Computed values

DFT-r2SCAN run on cadmium copper oxide (CdCuO2) (P3m1, no. 156) finished: enthalpy of formation = -0.73 eV atom⁻¹